Simulation summary

## reaction Mo(CH2CHCH2)Cp(CO)2* + O* → Mo(cyclo[CCHCHCHCH])(CH2CHCH2)(CO)2* + OH* on Mo(321) precovered with 10.8 O per nm², slab area 1.67 × 10⁻¹⁴ cm² per cell
harmonic transition-state theory on rev-vdW-DF2 results
remark: this method missed its lab check on clean surfaces' barriers; an adsorbed state may be short-lived; it may split as it lands; may be too fast, as any rise to the separated fragments isn't counted
log10 of the forward rate constant in s⁻¹ (200 °C, per site at unit coverages): -6.1
log10 of the forward rate constant in s⁻¹ (300 °C, per site at unit coverages): -2.8
log10 of the forward rate constant in s⁻¹ (400 °C, per site at unit coverages): -0.5

## *BBr2 → *BBr + *Br over W(110)
harmonic transition-state theory on RPBE//rev-vdW-DF2 results
log10 of the forward rate constant in s⁻¹ (200 °C): 12.2
log10 of the forward rate constant in s⁻¹ (300 °C): 12.2
log10 of the forward rate constant in s⁻¹ (400 °C): 12.2
log10 of the backward rate constant in s⁻¹ (300 °C, per site at unit coverages): 1.0

## the reaction Ru(dmpd)2* → Ru(dmpd)* + dmpd* on Ru(0001) precovered with 5.0 O per nm², 1.59 nm² cell, dmpd: 2,4-dimethylpentadienyl
harmonic transition-state theory on optB88-vdW//rev-vdW-DF2 results
remark: the same calculation in rev-vdW-DF2 missed its lab check on clean surfaces' barriers; DFT didn't follow the whole path; may be too fast, as any rise to the separated fragments isn't counted
log10 of the forward rate constant in s⁻¹ (200 °C): 6.8
log10 of the forward rate constant in s⁻¹ (300 °C): 7.8
log10 of the forward rate constant in s⁻¹ (400 °C): 8.5

## reaction Ir(MeCp)(cod)* + O* → Ir(cyclo[CH2CH2CHCHCH2CHCHCH])(MeCp)* + OH* on Ir(100), cod: 1,5-cyclooctadiene
harmonic transition-state theory on rev-vdW-DF2 results
remark: this method missed its lab check on barriers
log10 of the forward rate constant in s⁻¹ (200 °C, per site at unit coverages): 3.4
log10 of the forward rate constant in s⁻¹ (300 °C, per site at unit coverages): 5.0
log10 of the forward rate constant in s⁻¹ (400 °C, per site at unit coverages): 6.2

## Al(CH3)3F* → Al(CH3)3* + F* step on Al-terminated D0₂₃-ZrAl3(110)
harmonic transition-state theory on r2SCAN+rVV10//rev-vdW-DF2 results
remark: the same calculation in rev-vdW-DF2 missed its lab check on barriers
log10 of the forward rate constant in s⁻¹ (200 °C): 0.7
log10 of the forward rate constant in s⁻¹ (300 °C): 2.7
log10 of the forward rate constant in s⁻¹ (400 °C): 4.2
log10 of the backward rate constant in s⁻¹ (300 °C, per site at unit coverages): 0.6

## reaction Zr(MeCp)2* → Zr(MeCp)* + (MeCp)* on Si-terminated ZrSi2(021) (axes c < a < b)
harmonic transition-state theory on optB88-vdW//rev-vdW-DF2 results
remark: the same calculation in rev-vdW-DF2 missed its lab check on barriers; DFT didn't follow the whole path
log10 of the forward rate constant in s⁻¹ (200 °C): 1.5
log10 of the forward rate constant in s⁻¹ (300 °C): 3.5
log10 of the forward rate constant in s⁻¹ (400 °C): 5.0
log10 of the backward rate constant in s⁻¹ (300 °C, per site at unit coverages): 0.6

## AlCl3I(ads) → AlCl2I(ads) + Cl(ads) on Al/Cu-terminated η2-CuAl(001) in the b < c < a axis setting
harmonic transition-state theory on RPBE//rev-vdW-DF2 results
log10 of the forward rate constant in s⁻¹ (200 °C): 12.5
log10 of the forward rate constant in s⁻¹ (300 °C): 12.5
log10 of the forward rate constant in s⁻¹ (400 °C): 12.5
log10 of the backward rate constant in s⁻¹ (300 °C, per site at unit coverages): 8.4

## reaction Al(CH3)2Cl* → Al(CH3)Cl* + CH3* on Al-terminated θ-CuAl2(001) precovered with 1.1 iPr-amd per nm², 1.83 nm² cell, iPr-amd: N,N'-diisopropylacetamidinate
harmonic transition-state theory on r2SCAN+rVV10//rev-vdW-DF2 results
remark: the same calculation in rev-vdW-DF2 missed its lab check on clean surfaces' barriers; may be too fast, as any rise to the separated fragments isn't counted
log10 of the forward rate constant in s⁻¹ (200 °C): 6.7
log10 of the forward rate constant in s⁻¹ (300 °C): 7.5
log10 of the forward rate constant in s⁻¹ (400 °C): 8.0
log10 of the reaction probability per collision from the gas (300 °C, if the layer doesn't block it): 0.0

## the reaction Rh(CH2CHCH2)3* → Rh(CH2CHCH2)2(CH2CHCH)* + H* on Rh(211) precovered with 7.9 O per nm², 1.78 nm² cell
harmonic transition-state theory on r2SCAN+rVV10//rev-vdW-DF2 results
remark: the same calculation in rev-vdW-DF2 missed its lab check on clean surfaces' barriers; the slab's lower magnetic state isn't used; may be too fast, as any rise to the separated fragments isn't counted
log10 of the forward rate constant in s⁻¹ (200 °C): 10.6
log10 of the forward rate constant in s⁻¹ (300 °C): 11.0
log10 of the forward rate constant in s⁻¹ (400 °C): 11.2
log10 of the reaction probability per collision from the gas (300 °C, if the layer doesn't block it): 0.0

## reaction Si2Cl6* → SiCl2SiCl3* + Cl* on Si-terminated NbSi2(10-12) precovered with 3.3 N(CH3)2 per nm², slab area 1.53 × 10⁻¹⁴ cm² per cell
harmonic transition-state theory on rev-vdW-DF2 results
remark: this method missed its lab check on clean surfaces' barriers; an adsorbed state may be short-lived; the layer rearranges into a higher form than its reference, and a lower one may exist; the search may have missed a lower arrangement of the layer; getting through the layer probably has a higher barrier; may be too fast, as any rise to the separated fragments isn't counted
log10 of the forward rate constant in s⁻¹ (200 °C): 11.5
log10 of the forward rate constant in s⁻¹ (300 °C): 11.6
log10 of the forward rate constant in s⁻¹ (400 °C): 11.7

## surface reaction Al(CH3CH(CH2)CH3)3F(ads) → Al(CH3CH(CH2)CH3)2F(ads) + CH3CH(CH2)CH3(ads) on IrAl(110) with mixed Al/Ir termination
harmonic transition-state theory on r2SCAN+rVV10//rev-vdW-DF2 results
remark: the same calculation in rev-vdW-DF2 missed its lab check on barriers; a bond is so stretched that an adsorbate may be little more than its pieces; the path may not begin at the reactant's pose; DFT didn't follow the whole path
log10 of the forward rate constant in s⁻¹ (200 °C): 6.3
log10 of the forward rate constant in s⁻¹ (300 °C): 7.3
log10 of the forward rate constant in s⁻¹ (400 °C): 8.1
log10 of the backward rate constant in s⁻¹ (300 °C, per site at unit coverages): -4.7

## Al(C2H5)2F(a) → Al(C2H5)2(a) + F(a) on the Al-terminated (100) face of NiAl
harmonic transition-state theory on RPBE//rev-vdW-DF2 results
log10 of the forward rate constant in s⁻¹ (200 °C): 9.6
log10 of the forward rate constant in s⁻¹ (300 °C): 10.2
log10 of the forward rate constant in s⁻¹ (400 °C): 10.7
log10 of the backward rate constant in s⁻¹ (300 °C, per site at unit coverages): 7.0
log10 of the reaction probability per collision from the gas (300 °C): -0.1

## SiClI(a) → SiI(a) + Cl(a) on the Si-terminated (110) face of Mo5Si3
harmonic transition-state theory on RPBE//rev-vdW-DF2 results
log10 of the forward rate constant in s⁻¹ (200 °C): 3.8
log10 of the forward rate constant in s⁻¹ (300 °C): 5.3
log10 of the forward rate constant in s⁻¹ (400 °C): 6.4
log10 of the backward rate constant in s⁻¹ (300 °C, per site at unit coverages): 3.1

## TiSi2(111) surface reaction SiH2Cl2* → SiHCl2* + H* (C54 structure, Si-terminated slab, 15.4 at./nm² of preadsorbed F), slab area 1.36 × 10⁻¹⁴ cm² per cell
harmonic transition-state theory on RPBE//rev-vdW-DF2 results
remark: the surface itself rearranges; the layer rearranges into a lower form than its reference; the layer has a lower arrangement that the search missed; counts from the reactant's rearranged layer; may include a further rebuilding of the surface; may be too fast, as any rise to the separated fragments isn't counted; the reactant is unbound in this method, so this means little
log10 of the forward rate constant in s⁻¹ (200 °C): -10.7
log10 of the forward rate constant in s⁻¹ (300 °C): -6.8
log10 of the forward rate constant in s⁻¹ (400 °C): -4.0

## reaction Si3H8* → SiH3SiHSiH3* + H* on Si-terminated IrSi(011) (axes b < a < c) precovered with 2.5 CH2CHCH2 per nm², slab area 1.57 × 10⁻¹⁴ cm² per cell
harmonic transition-state theory on r2SCAN+rVV10//rev-vdW-DF2 results
remark: the same calculation in rev-vdW-DF2 missed its lab check on clean surfaces' barriers; it may split as it lands; the layer rearranges into a higher form than its reference, and a lower one may exist
log10 of the forward rate constant in s⁻¹ (200 °C): 4.1
log10 of the forward rate constant in s⁻¹ (300 °C): 5.4
log10 of the forward rate constant in s⁻¹ (400 °C): 6.4

## decomposition of SiClI* into SiI* and Cl* over the Mo/Si-terminated (110) facet of MoSi2 in its tetragonal phase
harmonic transition-state theory on rev-vdW-DF2 results
remark: this method missed its lab check on barriers
log10 of the forward rate constant in s⁻¹ (200 °C): 7.8
log10 of the forward rate constant in s⁻¹ (300 °C): 8.6
log10 of the forward rate constant in s⁻¹ (400 °C): 9.2
log10 of the backward rate constant in s⁻¹ (300 °C, per site at unit coverages): 7.1

## loss of one H atom from adsorbed CH2OH to the Si/Ti-terminated Ti5Si3(0001) surface, leaving HCHO* and H*
harmonic transition-state theory on optB88-vdW//rev-vdW-DF2 results
remark: the same calculation in rev-vdW-DF2 missed its lab check on barriers; the program warned about an electronic state
log10 of the forward rate constant in s⁻¹ (200 °C): 8.0
log10 of the forward rate constant in s⁻¹ (300 °C): 8.9
log10 of the forward rate constant in s⁻¹ (400 °C): 9.5
log10 of the backward rate constant in s⁻¹ (300 °C, per site at unit coverages): -8.6

## reaction SiCl4* → SiCl3* + Cl* on Si-terminated PtSi(011) (axes b < a < c) precovered with 5.7 Cl per nm², slab area 1.58 × 10⁻¹⁴ cm² per cell
harmonic transition-state theory on rev-vdW-DF2 results
remark: this method missed its lab check on clean surfaces' barriers; the surface itself rearranges; the barrier may be too high, as the path starts above the reactants' lowest state; the saddle has no imaginary mode on a rigid slab; the layer rearranges into a higher form than its reference, and a lower one may exist; may be too fast, as any rise to the separated fragments isn't counted
log10 of the forward rate constant in s⁻¹ (200 °C): -10.4
log10 of the forward rate constant in s⁻¹ (300 °C): -6.5
log10 of the forward rate constant in s⁻¹ (400 °C): -3.8

## decomposition of SiHCl3* to SiHCl2* + Cl* on Ni/Si-terminated NiSi(111) preloaded with 6.9 Cl/nm², slab area 1.16 × 10⁻¹⁴ cm² per cell
harmonic transition-state theory on r2SCAN+rVV10//rev-vdW-DF2 results
remark: the same calculation in rev-vdW-DF2 missed its lab check on clean surfaces' barriers; the layer rearranges into a higher form than its reference, and a lower one may exist
log10 of the forward rate constant in s⁻¹ (200 °C): -10.7
log10 of the forward rate constant in s⁻¹ (300 °C): -6.8
log10 of the forward rate constant in s⁻¹ (400 °C): -4.1
log10 of the backward rate constant in s⁻¹ (300 °C, per site at unit coverages): -4.1
log10 of the reaction probability per collision from the gas (300 °C, if the layer doesn't block it): -19.6

## the reaction SiF2* → SiF* + F* on Pt(111)
harmonic transition-state theory on rev-vdW-DF2 results
remark: this method missed its lab check on barriers
log10 of the forward rate constant in s⁻¹ (200 °C): -4.7
log10 of the forward rate constant in s⁻¹ (300 °C): -1.6
log10 of the forward rate constant in s⁻¹ (400 °C): 0.5
log10 of the backward rate constant in s⁻¹ (300 °C, per site at unit coverages): 12.5
log10 of the reaction probability per collision from the gas (300 °C): 0.0

## reaction Ni(acac)2* → Ni(acac)* + acac* on Al-terminated Ni2Al3(10-11), acac: acetylacetonate
harmonic transition-state theory on r2SCAN+rVV10//rev-vdW-DF2 results
remark: the same calculation in rev-vdW-DF2 missed its lab check on barriers
log10 of the forward rate constant in s⁻¹ (200 °C): 9.4
log10 of the forward rate constant in s⁻¹ (300 °C): 9.9
log10 of the forward rate constant in s⁻¹ (400 °C): 10.2
log10 of the backward rate constant in s⁻¹ (300 °C, per site at unit coverages): -1.3
log10 of the reaction probability per collision from the gas (300 °C): 0.0

## the reaction Al(CH3)2Cl* → Al(CH3)Cl* + CH3* on Al/Co-terminated CoAl(110) precovered with 6.6 CO per nm², 0.91 nm² cell
harmonic transition-state theory on rev-vdW-DF2 results
remark: this method missed its lab check on clean surfaces' barriers; the saddle has no imaginary mode on a rigid slab; the layer rearranges into a higher form than its reference, and a lower one may exist; may be too fast, as any rise to the separated fragments isn't counted
log10 of the forward rate constant in s⁻¹ (200 °C): 8.3
log10 of the forward rate constant in s⁻¹ (300 °C): 8.8
log10 of the forward rate constant in s⁻¹ (400 °C): 9.2
log10 of the reaction probability per collision from the gas (300 °C, if the layer doesn't block it): -0.9

## reaction Cu(Cp)* → Cu(cyclo[CCHCHCHCH])* + H* on Cu(111)
harmonic transition-state theory on RPBE//rev-vdW-DF2 results
log10 of the forward rate constant in s⁻¹ (200 °C): -8.0
log10 of the forward rate constant in s⁻¹ (300 °C): -4.3
log10 of the forward rate constant in s⁻¹ (400 °C): -1.8

## elementary step Ni(CH2CHCH2)2* → Ni(CH2CHCH2)* + CH2CHCH2* on Ni-terminated δ-phase Ni2Si(100) (b < a < c setting)
harmonic transition-state theory on r2SCAN+rVV10//rev-vdW-DF2 results
remark: the same calculation in rev-vdW-DF2 missed its lab check on barriers
log10 of the forward rate constant in s⁻¹ (200 °C): 9.6
log10 of the forward rate constant in s⁻¹ (300 °C): 10.2
log10 of the forward rate constant in s⁻¹ (400 °C): 10.7